First-principles data

We ran r2SCAN + a Boltzmann size-effect model on the nickel boride Ni2B (I4/mcm) ((100)-oriented single crystal, current in the (100) plane at 90° to [001], completely diffuse boundary scattering at the surfaces) (remark: not checked against measurements; its bulk resistivity comes from a calculation that missed its lab check) and found that its electrical resistivity as a 5 nm thin film at 295 K is 14.4 uOhm cm, its electrical resistivity as a 10 nm thin film at 295 K is 12.0 uOhm cm and its electrical resistivity as a 20 nm thin film at 295 K is 10.7 uOhm cm.
When CrB-type VB (Cmcm) (Fuchs–Sondheimer p = 0, no grain-boundary scattering, averaged over orientations) is calculated with RPBE + a Boltzmann size-effect model (remark: not checked against measurements; its bulk resistivity comes from a calculation that missed its lab check), the electrical resistivity as a 5 nm thin film at 295 K is 23.8 uOhm cm, the electrical resistivity as a 10 nm thin film at 295 K is 17.5 uOhm cm, the electrical resistivity as a 20 nm thin film at 295 K is 14.1 uOhm cm and the electrical resistivity as a 50 nm thin film at 295 K is 12.0 uOhm cm.
When Ga (Cmcm) ((001)-oriented single crystal, current in the (001) plane at 90° to [100], completely diffuse boundary scattering at the surfaces) is calculated with r2SCAN + a Boltzmann size-effect model (remark: the lattice has imaginary phonons at 295 K in one or more functionals), the electrical resistivity as a 5 nm thin film at 295 K is 23.8 uOhm cm, the electrical resistivity as a 10 nm thin film at 295 K is 16.8 uOhm cm and the electrical resistivity as a 20 nm thin film at 295 K is 13.3 uOhm cm.
We ran r2SCAN + a Boltzmann size-effect model on the palladium zinc phosphide Pd5ZnP (P4/mmm) ((100)-oriented single crystal, current direction [010], completely diffuse boundary scattering at the surfaces) (remark: not checked against measurements; its bulk resistivity comes from a calculation that missed its lab check) and found that its electrical resistivity as a 5 nm thin film at 295 K is 24.0 uOhm cm, its electrical resistivity as a 10 nm thin film at 295 K is 18.9 uOhm cm and its electrical resistivity as a 20 nm thin film at 295 K is 16.0 uOhm cm.
We ran RPBE + a Boltzmann size-effect model on YPd intermetallic (Cmcm) (Fuchs–Sondheimer p = 0, no grain-boundary scattering, averaged over orientations) (remark: not checked against measurements; its bulk resistivity comes from a calculation that missed its lab check) and found that its electrical resistivity as a 5 nm thin film at 295 K is 32.1 uOhm cm, its electrical resistivity as a 10 nm thin film at 295 K is 24.4 uOhm cm, its electrical resistivity as a 20 nm thin film at 295 K is 20.3 uOhm cm and its electrical resistivity as a 50 nm thin film at 295 K is 18.0 uOhm cm.
When C15 ZrMo2 (Fd-3m) ((001)-oriented single crystal, current in the (001) plane at 90° to [110], completely diffuse boundary scattering at the surfaces) is calculated with r2SCAN + a Boltzmann size-effect model (remark: not checked against measurements; its bulk resistivity comes from a calculation that missed its lab check), the electrical resistivity as a 5 nm thin film at 295 K is 24.1 uOhm cm, the electrical resistivity as a 10 nm thin film at 295 K is 18.8 uOhm cm and the electrical resistivity as a 20 nm thin film at 295 K is 15.8 uOhm cm.
We ran r2SCAN + a Boltzmann size-effect model on NiAs-type RhTe ((10-10)-oriented single crystal, current in the (10-10) plane at 90° to [-12-10], completely diffuse boundary scattering at the surfaces) (remark: not checked against measurements; its bulk resistivity comes from a calculation that missed its lab check) and found that its electrical resistivity as a 5 nm thin film at 295 K is 28.3 uOhm cm, its electrical resistivity as a 10 nm thin film at 295 K is 24.2 uOhm cm and its electrical resistivity as a 20 nm thin film at 295 K is 22.0 uOhm cm.
When NiAs-type PtBi (Fuchs–Sondheimer p = 0, no grain-boundary scattering, averaged over orientations) is calculated with RPBE + a Boltzmann size-effect model (remark: not checked against measurements; its bulk resistivity comes from a calculation that missed its lab check), the electrical resistivity as a 5 nm thin film at 295 K is 22.9 uOhm cm, the electrical resistivity as a 10 nm thin film at 295 K is 17.8 uOhm cm, the electrical resistivity as a 20 nm thin film at 295 K is 15.2 uOhm cm and the electrical resistivity as a 50 nm thin film at 295 K is 13.6 uOhm cm.
We ran r2SCAN + a Boltzmann size-effect model on δ-Ni2Si ((011)-oriented single crystal, current direction [100], completely diffuse boundary scattering at the surfaces) (remark: not checked against measurements; its bulk resistivity comes from a calculation that missed its lab check) and found that its electrical resistivity as a 5 nm thin film at 295 K is 26.8 uOhm cm, its electrical resistivity as a 10 nm thin film at 295 K is 22.3 uOhm cm and its electrical resistivity as a 20 nm thin film at 295 K is 19.8 uOhm cm.
We ran r2SCAN + a Boltzmann size-effect model on the scandium germanide ScGe2 (Cmcm) ((110)-oriented single crystal, current in the (110) plane at 90° to [001], completely diffuse boundary scattering at the surfaces) (remark: not checked against measurements; its bulk resistivity comes from a calculation that missed its lab check) and found that its electrical resistivity as a 5 nm thin film at 295 K is 50.0 uOhm cm, its electrical resistivity as a 10 nm thin film at 295 K is 40.0 uOhm cm and its electrical resistivity as a 20 nm thin film at 295 K is 35.0 uOhm cm.
We ran r2SCAN + spin-orbit coupling + a Boltzmann size-effect model on Li2IrIn (F-43m) (averaged over orientations, single crystal with fully diffuse surfaces) (remark: not checked against measurements; its bulk resistivity comes from a calculation that missed its lab check) and found that its electrical resistivity as a 5 nm thin film at 295 K is 20.1 uOhm cm, its electrical resistivity as a 10 nm thin film at 295 K is 14.8 uOhm cm, its electrical resistivity as a 20 nm thin film at 295 K is 12.0 uOhm cm and its electrical resistivity as a 50 nm thin film at 295 K is 10.2 uOhm cm.
We ran r2SCAN + a Boltzmann size-effect model on D022 Al3Nb (J ∥ [1-11] on (110), single crystal, diffuse surfaces with p = 0, Strukturbericht D0_22) (remark: not checked against measurements; its bulk resistivity comes from a calculation that missed its lab check) and found that its electrical resistivity as a 5 nm thin film at 295 K is 76.5 uOhm cm, its electrical resistivity as a 10 nm thin film at 295 K is 53.2 uOhm cm and its electrical resistivity as a 20 nm thin film at 295 K is 39.3 uOhm cm.
When CaZn5 intermetallic (P6/mmm) ((0001)-oriented single crystal, current in the (0001) plane at 90° to [11-20], completely diffuse boundary scattering at the surfaces) is calculated with r2SCAN + a Boltzmann size-effect model (remark: not checked against measurements; its bulk resistivity comes from a calculation that missed its lab check), the electrical resistivity as a 5 nm thin film at 295 K is 19.6 uOhm cm, the electrical resistivity as a 10 nm thin film at 295 K is 17.1 uOhm cm and the electrical resistivity as a 20 nm thin film at 295 K is 15.7 uOhm cm.
We ran PBEsol + a Boltzmann size-effect model on Al2NiSc intermetallic (Cmcm) (Fuchs–Sondheimer p = 0, no grain-boundary scattering, averaged over orientations) (remark: not checked against measurements; its bulk resistivity comes from a calculation that missed its lab check) and found that its electrical resistivity as a 5 nm thin film at 295 K is 38.8 uOhm cm, its electrical resistivity as a 10 nm thin film at 295 K is 29.8 uOhm cm, its electrical resistivity as a 20 nm thin film at 295 K is 25.0 uOhm cm and its electrical resistivity as a 50 nm thin film at 295 K is 22.2 uOhm cm.
We ran r2SCAN + a Boltzmann size-effect model on Cu ((110)-oriented single crystal, current direction [1-10], completely diffuse boundary scattering at the surfaces) and found that its electrical resistivity as a 5 nm thin film at 295 K is 7.92 uOhm cm, its electrical resistivity as a 10 nm thin film at 295 K is 4.99 uOhm cm and its electrical resistivity as a 20 nm thin film at 295 K is 3.37 uOhm cm.
We ran r2SCAN + spin-orbit coupling + a Boltzmann size-effect model on Pt2CdZn intermetallic (P4/mmm) (Fuchs–Sondheimer p = 0, no grain-boundary scattering, averaged over orientations) (remark: not checked against measurements; its bulk resistivity comes from a calculation that missed its lab check) and found that its electrical resistivity as a 5 nm thin film at 295 K is 14.2 uOhm cm, its electrical resistivity as a 10 nm thin film at 295 K is 9.52 uOhm cm, its electrical resistivity as a 20 nm thin film at 295 K is 6.89 uOhm cm and its electrical resistivity as a 50 nm thin film at 295 K is 5.12 uOhm cm.